DFT results

Crystal	Space group	System	Functional	Remark	Result
In4Ga2Sb5As	P3m1	-	PET-OMat-S (machine-learned potential)	-	formation enthalpy -0.13 eV/atom
orthorhombic Pd2 Ti3 W1	Cmmm	at 1.5 GPa	HSE06	-	electronic DOS in a window of about ±0.2 eV centered on the Fermi energy 0.711 states/eV per atom
rhombohedral rubidium azide	R-3m	-	GW (G₀W₀@HSE06)	-	calculated band gap E_g 7.06 eV
PdNiSb	F-43m	on the lattice of AuNiSb	LDA	-	total magnetic moment per atom 0.00 Bohr magnetons per atom
rhombohedral Cu4 W1	R-3m	-	EAM (force field)	-	softest optical mode frequency at q = 0 (negative if unstable) 39.96 1/cm
monoclinic ordered BaS0.8Se0.2	C2/m	-	PBEsol	-	v_t (polycrystal) 2.347 km/s; Θ_D (elastic) 243.8 K
LaPtNiZn	R3m	-	LDA	-	volume per atom 18.5 Å3/atom
trigonal scandium sesquisulfide	P-3m1	-	r²SCAN+D3(BJ)	-	volume per atom 21.4 Å3/atom
LuHBr2	P63/mmc	-	rVV10	-	hole effective mass m_h* harmonically averaged over directions 1.048 m₀; Hill-averaged shear modulus G_H 18.42 GPa; E_Hill 46.55 GPa; C11 101.2 GPa; C12 27.98 GPa
tetragonal Ag2 Pd1 Pt1	P4/mmm	-	PBEsol	-	C13 146.7 GPa; C33 210.6 GPa; C44 65.26 GPa; isotropic Poisson ratio (VRH) 0.371; polycrystalline longitudinal elastic wave velocity v_l 4.165 km/s; v_t (polycrystal) 1.886 km/s
trigonal C1 N4 Ta2 W3	P3m1	-	MACE-MPA-0 (machine-learned potential)	-	volume per atom 10.4 Å3/atom
TaFePtPd	I-4m2	-1% biaxial strain in the (001) plane	HSEsol	-	total magnetic moment per atom 0.54 Bohr magnetons per atom
orthorhombic As1 Mg1 P1 Pb1	I2_12_12_1	-	r2SCAN	-	average electron effective mass 0.06 m₀
tetragonal Ge2 Nb2 Y1	I4/mmm	-	rSCAN	-	volume per atom 19.6 Å3/atom
tetragonal ordered Cd0.2Hg0.8S0.2Se0.8	I-4m2	-	PBEsol	-	formation enthalpy -0.27 eV/atom
tetragonal Ag1 Ca1 La1 Zn1	P4mm	-	r2SCAN	-	c-axis resistivity scaling figure of merit (ρ_0λ) 37.40 10⁻¹⁶ Ω m²
orthorhombic Hf1 Si1 Zr1	Ima2	-	PBEsol	-	softest optical mode frequency at q = 0 (negative if unstable) 111.0 1/cm
orthorhombic ordered Ta0.5Nb0.5BiO5	Amm2	-	WC	-	volume per atom 18.0 Å3/atom
trigonal Cd3 S1 Se2	P3m1	-	r2SCAN	-	volume per atom 27.7 Å3/atom
tetragonal boron antimonide	P4_2/mnm	-	evGW0@r²SCAN	-	calculated min. direct gap 1.310 eV
trigonal Ir3 Y2 Zr1	P-3m1	-	BLYP	doubtful: it includes the strain energy of another functional's geometry	formation enthalpy -0.95 eV/atom
orthorhombic Al1 Co3 Mn2	Cmmm	-	PBEsol+DMFT	-	largest paramagnetic-state d-shell local moment at long times 3.233 Bohr magnetons; max. instantaneous d moment 3.459 Bohr magnetons
K2CuIrH6	P-3m1	-	PBEsol+SOC	-	formation enthalpy -0.32 eV/atom
tetragonal Ca1 Ge1 Ni1 Sn2	I4mm	-	PBEsol	-	volume per atom 21.4 Å3/atom